First-principles data

| Crystal | System | Theory | Remark | Result |
|---|---|---|---|---|
| bare TiN(100) surface | reaction Ru(EtCp)2 → C14H17Ru* + H* (by C-H scission, on the surface's metal atoms; Ru(EtCp)2 = bis(ethylcyclopentadienyl)ruthenium) at a full inhibitor layer of methanesulfonic acid (bound by MeSO3H → CH3SO3* + ½ H2; 5.6 per nm²), 1.78 nm² cell | optB88-vdW//r2SCAN+rVV10 | not checked against measurements; a surface atom is drawn up, over an unknown barrier; from a constrained structure, not a true saddle; its electronic state is in doubt | transition-state energy relative to the separated reactants 5.91 eV; reaction barrier from the adsorbed state 6.77 eV; ΔETS = ETS(with inhibitor) − ETS(without inhibitor), best site on each surface 5.70 eV |
| amorphous HfO₂ slab terminated by 6.7 F per nm² | reaction [C4H9S]* + MoO2Cl2 → Cl* + [C4H9S]MoO2Cl at a full inhibitor layer of butanethiol (bound by BuSH + F* → C4H9S* + HF; 4.2 per nm²), 1.19 nm² cell | rev-vdW-DF2//r2SCAN+rVV10 | not checked against measurements; an unconfirmed saddle; one patch of a glass that a learned potential made; the slab has a lower form | transition-state energy relative to the separated reactants -0.52 eV; reaction barrier from the adsorbed state 0.33 eV |
| bare (111) face of copper | reaction Ru(dmpd)2 → Ru(dmpd)* + dmpd* (Ru(dmpd)2 = bis(2,4-dimethylpentadienyl)ruthenium) at a full inhibitor layer of aniline (bound by aniline → C6H6N* + ½ H2; 5.4 per nm²), 1.48 nm² cell | optB88-vdW//r2SCAN+rVV10 | not checked against measurements; a surface atom is drawn up, over an unknown barrier; from a constrained structure, not a true saddle | transition-state energy relative to the separated reactants 2.45 eV; reaction barrier from the adsorbed state 3.13 eV; ΔETS = ETS(with inhibitor) − ETS(without inhibitor), best site on each surface 1.69 eV |
| bare (110) face of tungsten | reaction [C4H11O3P]* + Mo(cht)(CO)3 → [C4H11O3P]Mo(cht)(CO)2* + CO (Mo(cht)(CO)3 = tricarbonyl(cycloheptatriene)molybdenum) at a full inhibitor layer of butylphosphonic acid (bound by BuPO3H2 → PC4H10O3* + ½ H2; 5.4 per nm²), 1.48 nm² cell | optB88-vdW//r2SCAN+rVV10 | not checked against measurements; from a constrained structure, not a true saddle | transition-state energy relative to the separated reactants 5.60 eV; reaction barrier from the adsorbed state 6.41 eV |
| bare (0001) face of ruthenium | reaction RuO4 → RuO3* + O* at a full inhibitor layer of (dimethylamino)dimethyl(octyl)silane (bound by SiMe2(nOct)(NMe2) → SiC12H28N* + ½ H2; 1.9 per nm²), 1.57 nm² cell | r2SCAN+rVV10 | not checked against measurements; an unconfirmed saddle | transition-state energy relative to the separated reactants -5.38 eV; ΔETS = ETS(with inhibitor) − ETS(without inhibitor), best site on each surface -0.11 eV |
| non-crystalline SiO₂ with 4.1 surface OH groups per square nanometer | reaction O-H* + Ru(tmm)(CO)3 → O-Ru(CO)3(tmm·H)* (Ru(tmm)(CO)3 = tricarbonyl(trimethylenemethane)ruthenium) at a full inhibitor layer of octylphosphonic acid (bound by OctPO3H2 + OH* → PC8H18O3* + H2O; 4.1 per nm²), less one molecule per cell,, 1.45 nm² cell | ωB97M-V//r2SCAN+rVV10 | not checked against measurements; an unconfirmed saddle; one patch of a glass that a learned potential made; the reference layer relaxed to a lower form; the slab has a lower form | transition-state energy relative to the separated reactants 1.40 eV; reaction barrier from the adsorbed state 2.02 eV; ΔETS = ETS(with inhibitor) − ETS(without inhibitor), best site on each surface 1.27 eV |